Calculated properties

a collision-limit estimate on ωB97M(2)//PBE0-D3(BJ) gives the gas-phase reaction Rh(allyl)(C2H4)2 → Rh(allyl)(C2H4) + C2H4 (remark: not checked against measurements) a log10 of an upper bound on the high-pressure rate constant in s⁻¹ (200 °C) of 3.5, a log10 of an upper bound on the high-pressure rate constant in s⁻¹ (300 °C) of 6.1 and a log10 of an upper bound on the high-pressure rate constant in s⁻¹ (400 °C) of 7.9.
HSE06 gives Ti at the Hf position in monoclinic HfO$_2$ (P2$_1$/c) (charge -1, spin 1/2, about C1 symmetry, nucleus: O with 2 Hf at 2.00 to 2.09 Å and 1 Ti at 2.05 Å, 2.05 Å from the atom with the most spin) a net p spin on the atom (in its PAW sphere) of 0.001 electrons.
r2SCAN+rVV10 gives the reaction HfCl4 → HfCl3* + Cl* at a full inhibitor layer of hexanethiol (bound by HexSH → C6H13S* + ½ H2; 6.1 per nm²) on clean W(110) (simulation cell cross-section 1.48 nm²) (remark: the inhibitors move aside, over an unknown barrier) a Bader charge of the reacting Hf atom at the transition state of 2.08 e and a Bader charge of the reacting Cl atom at the transition state of -0.65 e.
r2SCAN-D4//ωB97X-D3(BJ) predicts that the gas-phase ion-pair formation e⁻ + CrO2HEt → CrO2Et⁺ + H⁻ + e⁻ (remark: not checked against measurements) has a thermochemical threshold energy at 0 K of 10.55 eV.
ωB97M-V/SMD//B3LYP-D4 gives the aqueous cleavage of the Si-H bond of SiH-H on an edge of a ten-atom cage cut from silicon and capped with H, as on a (100) face (a cluster model of silicon) by OH⁻ (3 additional explicit H₂O, etchant at 1 mol L⁻¹, associative reaction path) (remark: this method missed its lab check) an electronic energy of the reactant complex relative to the separated reactants of -24.0 kJ/mol, an electronic energy of the first transition state relative to the separated reactants (Si-O forms) of -19.8 kJ/mol, an electronic energy of the first intermediate relative to the separated reactants (adduct) of -47.1 kJ/mol, an electronic energy of the second transition state relative to the separated reactants (Si-H breaks) of 0.4 kJ/mol, an electronic energy of the second intermediate relative to the separated reactants (with the bond broken and a new group on the center) of -3.3 kJ/mol and an electronic energy of the third transition state relative to the separated reactants (H transfer) of 0.1 kJ/mol.
a mean-field microkinetic model on optB88-vdW//rev-vdW-DF2 (worse than guessing on published processes) gives thermal ALD of Ru on Ru(0001) using sequential pulses of Ru(acac)3, CH$_3$CH$_2$I and H$_2$ (doses: 10 Pa for 2 s then 100 Pa for 10 s then 100 Pa for 10 s, with 5 s purges, acac: acetylacetonate) (remark: this model missed its lab check; the model has no sink for the precursor's carbon, so any that stays limits growth; no growth of Ru, with solid C favoured; that may be false, as this functional puts deposition too far uphill) a net Ru growth per cycle (100 °C) of 0.00 atoms/nm².
RPBE on r2SCAN geometries predicts that vacancy-assisted Al migration in RuTi (Pm$\bar{3}$m) (Ti-substitutional, in a pair with V_Ti, rich limits at Δμ$_i$ = 0 or zero vacancy formation energy, whichever is reached first, without other compounds) (remark: the same calculation in r2SCAN missed its lab check; an upper bound; diffusion in real samples may be far faster) has an activation energy of diffusion with equilibrium vacancies (Ru-rich) of 4.56 eV and an activation energy of diffusion with equilibrium vacancies (Ti-rich) of 6.04 eV.
optB88-vdW//rev-vdW-DF2 gives the decomposition AlH$_2$I* → AlHI* + H* over Al-terminated γ-TiAl(110) (remark: this method puts whole depositions too far uphill; a bond is so stretched that an adsorbate may be little more than its pieces) a reaction energy (each species adsorbed separately) of -0.26 eV.
r2SCAN+rVV10//rev-vdW-DF2 predicts that the reaction Al(CH3CH(CH3)O)I* → Al(CH3CH(CH3)O)* + I* on Al-terminated Al3Ti(110) (remark: the same calculation in rev-vdW-DF2 missed its lab check; the top lies below the separated reactants or products) has an activation barrier from the adsorbed reactant of 0.75 eV.
CCSD(T)//ωB97X-D3(BJ) gives Cl-atom loss on electron ionization of gaseous GaClI (products: GaI⁺ + Cl + 2 e⁻) (remark: not checked against measurements) a thermochemical threshold energy at 0 K of 11.23 eV.
PBE0-D3(BJ) predicts that gaseous SnCl3(NC4H8) (NC4H8: pyrrolidino) has a shortest Sn-Cl distance (centre to ligand) of 2.301 Å, a longest Sn-Cl distance (centre to ligand) of 2.319 Å, a Sn-N distance (centre to ligand) of 1.992 Å, an intrinsic atomic orbital charge on the central Sn of 1.35 e and a Bader charge on the central Sn of 2.08 e.
HSE06 (relaxed in HSE06) predicts that one F atom replacing one O atom in amorphous In-Zn oxide (In:Zn atomic ratio 1:2) (O site originally coordinated by three Zn (1.92, 1.99, 2.08 Å) and one In (2.10 Å), E$_F$ at the CBM, referenced to ½F$_2$ and ½O$_2$) (remark: a learned potential made the glass; not checked against measurements; one site in one model; a lower form of another sort isn't counted) has a formation energy (charge +1) of -0.93 eV.
HSE06 on r2SCAN geometries predicts that an O atom (bonded to 1 In and 2 Ga at 1.83 to 2.19 Å) in a-In-Ga-O (cation ratio In:Ga = 2:1) (defect-free, melt-quenched sample 1) (remark: such values missed their lab check; a learned potential made the glass) has a quadrupole coupling C_Q of ¹⁷O of 6.87 MHz.
r2SCAN predicts that an O vacancy (charge +1; the missing O was bonded to 2 In and 1 Ga; nearest metals Ga at 1.6 Å, In at 2.0 Å, Zn at 3.2 Å, Zn at 3.3 Å and In at 3.3 Å) in amorphous In-Ga-Zn-O (In:Ga:Zn = 5:1:6) (remark: not checked against measurements; a learned potential made the glass; this form is never the stable one in HSE06) has a standard deviation of the whole ESR pattern from In, Ga and H hyperfine splittings of 145.1 mT, a standard deviation of the whole ESR pattern from In, Ga and H hyperfine splittings (without the nucleus that adds most) of 25.8 mT and a participation ratio of the spin (as a share of a cell of about 160 atoms) of 0.061.
BEEF-vdW on rev-vdW-DF2 geometries predicts that an ordered monolayer of the carboxylic acid C12H24O3 (R-COOH → RCOO* + H*, R = 11-hydroxyundecyl, H* on a surface anion) on bare (0001)-oriented α-Al$_2$O$_3$ substrate (5.11 molecules/nm², 1 per cell) (remark: not checked against measurements) has a reaction energy per molecule (from the uncoated surface and the gas, negative if favourable) of -2.55 eV.
r2SCAN+rVV10 on rev-vdW-DF2 geometries gives an ordered monolayer of the carboxylic acid C9H18O2 (R-COOH → RCOO* + ½ H2, R = octyl) on bare Co(0001) (3.81 molecules per nm², 1 per cell) (remark: not checked against measurements; uncertain by about 0.2 μB) a change in the ferromagnetic slab's spin moment on coating of 0.4 μB per molecule.